Simulation summary

Within r²SCAN with HSE06 band edges, the hydrogen interstitial in F2Mg2O3Se (Pnma) is found to have a unpaired electrons (charge +1) of 0.00, a unpaired electrons (charge 0) of 1 and a unpaired electrons (charge -1) of 0.00.
A barium atom occupying a cesium lattice site in Cl6Cs2LiSc (R-3m) (crystallographic site 6c, frac. coords. [0, 0, 0.13]) was studied in r²SCAN+rVV10 with HSE06 band edges (remark: further charges may be stable), where its unpaired electrons (charge +1) equals 0.00 and its unpaired electrons (charge 0) equals 1.
Within r²SCAN+rVV10 with HSE06 band edges, a bromine atom occupying a selenium lattice site in AsSe2 (C2) (crystallographic site 4c, frac. coords. [0.17, 0.79, 0.85]) is found to have a unpaired electrons (charge +1) of 0.00, a unpaired electrons (charge 0) of 1 and a unpaired electrons (charge -1) of 0.00.
Within r²SCAN with HSE06 band edges, Y on Ca's site in CaAu2O4 (I41/a) (remark: further charges may be stable) is found to have a unpaired electrons (charge +1) of 0.00 and a unpaired electrons (charge 0) of 1.
Within r²SCAN+rVV10 with HSE06 band edges, a tellurium antisite on the aluminum site in AlGaTe3 (Cc) (remark: further charges may be stable) is found to have a unpaired electrons (charge +1) of 0.00, a unpaired electrons (charge 0) of 1, a unpaired electrons (charge -1) of 0.00 and a unpaired electrons (charge -3) of 0.00.
Cl on S's site in 1T-PtS2 (P-3m1) was studied in r²SCAN+rVV10 with HSE06 band edges, where its unpaired electrons (charge +1) equals 0.00 and its unpaired electrons (charge 0) equals 1.
A nitrogen atom occupying a selenium lattice site in Al2Se3 (Cc) (Wyckoff position 4a (0.36, 0.41, 0.12)) was studied in r²SCAN with HSE06 band edges (remark: further charges may be stable), where its unpaired electrons (charge 0) equals 1 and its unpaired electrons (charge -1) equals 0.00.
A barium monovacancy in Ba2CaO6W (I4/m) was studied in r²SCAN with HSE06 band edges (remark: further charges may be stable), where its unpaired electrons (charge +2) equals 0.00, its unpaired electrons (charge -1) equals 1 and its unpaired electrons (charge -2) equals 0.00.